[ZnCl(OH)(H₂O)₂] in water, distorted tetrahedral, singlet by B3LYP-D4/C-PCM with no outer waters -> O–H bond length for the most positively charged H 0.972 Å, vibrational zero-point energy 161.8 kJ/mol, co-ordination number of the zinc centre 4
[Au(C₂O₄)(OH)]²⁻ dissolved in water, linear, singlet, ligand bound by 1 carboxyl O; ligand, in any protonation state: oxalate by B3LYP-D4/C-PCM with no outer waters -> O–H bond length for the most positively charged H 0.969 Å, vibrational zero-point energy 97.8 kJ/mol, co-ordination number of the gold centre 2
[Sb(HO₂)₃(OH)₃]− in water, octahedral, singlet, ligand bound by 3 O, protonated at O ×3; ligand, in any protonation state: peroxide by B3LYP-D4/C-PCM with no outer waters -> O–H bond length for the most positively charged H 0.971 Å, vibrational zero-point energy 238.5 kJ/mol, co-ordination number of the antimony centre 6
aqueous [RuF(OH)2(H2O)3], octahedral, doublet by B3LYP-D4/C-PCM with no outer waters -> O–H bond length for the most positively charged H 0.973 Å, vibrational zero-point energy 273.7 kJ/mol, co-ordination number of the ruthenium centre 6
[PtCl(OH)₃(H₂O)₂] in water, octahedral coordination, spin singlet by B3LYP-D4/C-PCM with no outer waters -> O–H bond length for the most positively charged H 0.975 Å, vibrational zero-point energy 245.1 kJ/mol, co-ordination number of the platinum centre 6
dication [Al(C₂HO₄)(H₂O)₄]²⁺ in water, octahedral, singlet, ligand bound by 2 carboxyl O, protonated at carboxyl O; ligand, in any protonation state: oxalate by B3LYP-D4/C-PCM with no outer waters -> O–H bond length for the most positively charged H 0.973 Å, vibrational zero-point energy 370.8 kJ/mol, co-ordination number of the aluminum centre 6
aqueous [Ni(C4H4O5)(H2O)5], octahedral, triplet, ligand bound by 1 carboxyl O, protonated at alcohol O; ligand, in any protonation state: L-malate by B3LYP-D4/C-PCM with no outer waters -> O–H bond length for the most positively charged H 0.971 Å, vibrational zero-point energy 557.6 kJ/mol, co-ordination number of the nickel centre 6
[SnF₂(OH)₂]²⁻ dissolved in water, seesaw, S = 0 by B3LYP-D4/C-PCM with no outer waters -> O–H bond length for the most positively charged H 0.970 Å, vibrational zero-point energy 68.8 kJ/mol, co-ordination number of the tin centre 4
dication [Fe(C₂H₄N₄)(OH)(H₂O)₄]²⁺ in water, octahedral, sextet, ligand bound by 1 ring N, protonated at ring N; ligand, in any protonation state: 3-amino-1,2,4-triazole by B3LYP-D4/C-PCM with no outer waters -> O–H bond length for the most positively charged H 0.972 Å, vibrational zero-point energy 497.3 kJ/mol, co-ordination number of the iron centre 6
aqueous [Cu(SO3)(H2O)3], square pyramidal, doublet, ligand bound by 2 O; ligand, in any protonation state: sulfite by B3LYP-D4/C-PCM with no outer waters -> O–H bond length for the most positively charged H 0.972 Å, vibrational zero-point energy 221.3 kJ/mol, co-ordination number of the copper centre 5
aqueous [Ti(C2H5NO2)(OH)3(H2O)2]⁺, distorted octahedral, singlet, ligand bound by 1 carboxyl O, protonated at amine N; ligand, in any protonation state: glycinate by B3LYP-D4/C-PCM with no outer waters -> O–H bond length for the most positively charged H 0.971 Å, vibrational zero-point energy 445.5 kJ/mol, co-ordination number of the titanium centre 6
aqueous [SbF3(H2O)2], roughly square pyramidal, singlet by B3LYP-D4/C-PCM with no outer waters -> O–H bond length for the most positively charged H 0.972 Å, vibrational zero-point energy 136.2 kJ/mol, co-ordination number of the antimony centre 5
aqueous [Ru(C3H4N2)(OH)(H2O)4]²⁺, octahedral, doublet, ligand bound by 1 ring N, protonated at ring N; ligand, in any protonation state: pyrazole by B3LYP-D4/C-PCM with no outer waters -> O–H bond length for the most positively charged H 0.974 Å, vibrational zero-point energy 500.1 kJ/mol, co-ordination number of the ruthenium centre 6
aqueous [Mg(H2O)6]²⁺, octahedral, singlet by B3LYP-D4/C-PCM with no outer waters -> O–H bond length for the most positively charged H 0.970 Å, vibrational zero-point energy 380.1 kJ/mol, harmonic frequency ω of the symmetric stretching vibration of the bonds around Mg 332 cm-1, co-ordination number of the magnesium centre 6
[In(C₂H₃N)(H₂O)₅]3+ cation in aqueous media, octahedral, singlet, ligand bound by 1 N; ligand, in any protonation state: acetonitrile by B3LYP-D4/C-PCM with no outer waters -> O–H bond length for the most positively charged H 0.974 Å, vibrational zero-point energy 447.8 kJ/mol, co-ordination number of the indium centre 6
[TeCl₃(OH)(H₂O)] in water, distorted SPY-5, singlet by B3LYP-D4/C-PCM with no outer waters -> O–H bond length for the most positively charged H 0.974 Å, vibrational zero-point energy 106.3 kJ/mol, co-ordination number of the tellurium centre 5
[Hf(OH)₄(H₂O)₂] in water, distorted octahedral, S = 0 by B3LYP-D4/C-PCM with no outer waters -> O–H bond length for the most positively charged H 0.971 Å, vibrational zero-point energy 253.5 kJ/mol, co-ordination number of the hafnium centre 6
[Fe(C₆H₅O₇)(H₂O)₃] in water, octahedral, sextet, ligand bound by 1 alcohol O and 2 carboxyl O, protonated at carboxyl O; ligand, in any protonation state: citrate by B3LYP-D4/C-PCM with no outer waters -> O–H bond length for the most positively charged H 0.972 Å, vibrational zero-point energy 503.1 kJ/mol, co-ordination number of the iron centre 6
[MoF(OH)₃(H₂O)₂] in water, distorted octahedral, triplet by B3LYP-D4/C-PCM with no outer waters -> O–H bond length for the most positively charged H 0.973 Å, vibrational zero-point energy 239.3 kJ/mol, co-ordination number of the molybdenum centre 6
aqueous [Ga(C2H6O7P2)(H2O)4]⁺, octahedral, singlet, ligand bound by 2 phosphoryl O, protonated at alcohol O and phosphoryl O ×2; ligand, in any protonation state: 1-hydroxyethane-1,1-diphosphonate by B3LYP-D4/C-PCM with no outer waters -> O–H bond length for the most positively charged H 0.973 Å, vibrational zero-point energy 550.1 kJ/mol, co-ordination number of the gallium centre 6
[MoO₃(C₂H₃O₂)(C₂H₄O₂)]− in water, distorted octahedral, singlet, ligand bound by 3 carboxyl O, protonated at carboxyl O; ligand, in any protonation state: acetate by B3LYP-D4/C-PCM with no outer waters -> O–H bond length for the most positively charged H 1.021 Å, vibrational zero-point energy 319.8 kJ/mol, co-ordination number of the molybdenum centre 6
dication [RuI(H₂O)₅]²⁺ in water, octahedral, spin multiplicity 2 by B3LYP-D4/C-PCM with no outer waters -> O–H bond length for the most positively charged H 0.974 Å, vibrational zero-point energy 339.8 kJ/mol, co-ordination number of the ruthenium centre 6
dication [Fe(H₂O)₆]²⁺ in water, octahedral geometry, quintet state by B3LYP-D4/C-PCM with no outer waters -> O–H bond length for the most positively charged H 0.971 Å, vibrational zero-point energy 380.4 kJ/mol, co-ordination number of the iron centre 6
[TiF(H₂O)₅]3+ cation in aqueous media, octahedral coordination, spin singlet by B3LYP-D4/C-PCM with no outer waters -> O–H bond length for the most positively charged H 0.977 Å, vibrational zero-point energy 330.6 kJ/mol, co-ordination number of the titanium centre 6
[Zn(C₂H₅O₇P₂)(H₂O)₄]− in water, octahedral, singlet, ligand bound by 2 phosphoryl O, protonated at alcohol O and phosphoryl O; ligand, in any protonation state: 1-hydroxyethane-1,1-diphosphonate by B3LYP-D4/C-PCM with no outer waters -> O–H bond length for the most positively charged H 0.971 Å, vibrational zero-point energy 511.6 kJ/mol, co-ordination number of the zinc centre 6
aqueous [VOCl(OH)2(H2O)]⁻, trigonal bipyramidal, doublet by B3LYP-D4/C-PCM with no outer waters -> O–H bond length for the most positively charged H 0.972 Å, vibrational zero-point energy 143.8 kJ/mol, co-ordination number of the vanadium centre 5
aqueous [Ge(H3SiO4)2(OH)2], tetrahedral, singlet, ligand bound by 2 O, protonated at O ×6; ligand, in any protonation state: silicate by B3LYP-D4/C-PCM with no outer waters -> O–H bond length for the most positively charged H 0.970 Å, vibrational zero-point energy 323.4 kJ/mol, co-ordination number of the germanium centre 4
dication [In(C₆H₅O₂)(H₂O)₅]²⁺ in water, octahedral, singlet, ligand bound by 1 phenolic O, protonated at phenolic O; ligand, in any protonation state: catecholate by B3LYP-D4/C-PCM with no outer waters -> O–H bond length for the most positively charged H 0.974 Å, vibrational zero-point energy 585.9 kJ/mol, co-ordination number of the indium centre 6
In(C₇H₃NO₄)(H₂O)₄⁺ (aq), pentagonal bipyramidal, singlet, ligand bound by 2 carboxyl O and 1 ring N; ligand, in any protonation state: dipicolinate by B3LYP-D4/C-PCM with no outer waters -> O–H bond length for the most positively charged H 0.973 Å, vibrational zero-point energy 511.9 kJ/mol, co-ordination number of the indium centre 7
[Si(C₆H₆O₇)(OH)₃]− in water, trigonal bipyramidal, singlet, ligand bound by 1 alcohol O and 1 carboxyl O, protonated at carboxyl O ×2; ligand, in any protonation state: citrate by B3LYP-D4/C-PCM with no outer waters -> O–H bond length for the most positively charged H 0.976 Å, vibrational zero-point energy 461.8 kJ/mol, co-ordination number of the silicon centre 5
dication [Sc(OH)(H₂O)₅]²⁺ in water, octahedral coordination, spin singlet by B3LYP-D4/C-PCM with no outer waters -> O–H bond length for the most positively charged H 0.971 Å, vibrational zero-point energy 347.9 kJ/mol, co-ordination number of the scandium centre 6
aqueous [MoO(O2)2(H2O)2], distorted pentagonal bipyramidal, singlet, ligand bound by 4 O; ligand, in any protonation state: peroxide by B3LYP-D4/C-PCM with no outer waters -> O–H bond length for the most positively charged H 0.974 Å, vibrational zero-point energy 170.2 kJ/mol, co-ordination number of the molybdenum centre 7